DFT results

Ca2AuGe2 (space group C2/m), Ta_Ca defect (11-fold site), 1 in 12 by WC (remark: doubtful: it includes the strain energy of another functional's geometry) => substitution energy 3.29 eV